First-principles data

[PET-OMAD-S+D3(BJ) (machine-learned potential)] Zn2Pb3Te5 (space group I-4m2): minimum optical phonon frequency ω_min at the Γ point (imaginary modes negative) = -32.07 1/cm
[PBEsol] Y2SbTe (space group P4/mmm): minimum optical phonon frequency ω_min at the Γ point (imaginary modes negative) = 54.88 1/cm, ρab (phonon-limited, 300 K) = 23.42 μΩ·cm, phonon contribution to the c-axis resistivity at 300 K = 20.78 μΩ·cm, electron-phonon interaction constant lambda = 0.306, mean free path le of conduction electrons at 300 K = 8.836 nm
[PBEsol] Ag₁₀AuPt (space group Fmmm, orthorhombic), (100) biaxial strain, ε = +3%: minimum optical phonon frequency ω_min at the Γ point (imaginary modes negative) = 40.67 1/cm
[HSE06] Ag₂Al₃Cu (space group Pm, monoclinic): minimum optical phonon frequency ω_min at the Γ point (imaginary modes negative) = 82.78 1/cm
[HISS] Ba₃O₄Pt (space group I4/mmm, tetragonal): minimum optical phonon frequency ω_min at the Γ point (imaginary modes negative) = 17.63 1/cm
[LDA] MgHgS2 (space group R-3m): minimum optical phonon frequency ω_min at the Γ point (imaginary modes negative) = 81.21 1/cm
[HSE06] Pt₂ScZn₃ (space group P6/mmm, hexagonal), (0001) biaxial strain, ε = +1%: minimum optical phonon frequency ω_min at the Γ point (imaginary modes negative) = 45.79 1/cm
[rVV10] HfPtSe₃Te (space group P3m1, trigonal), (0001) biaxial strain, ε∥ = +1.5%, ε⊥ = 0: minimum optical phonon frequency ω_min at the Γ point (imaginary modes negative) = 21.06 1/cm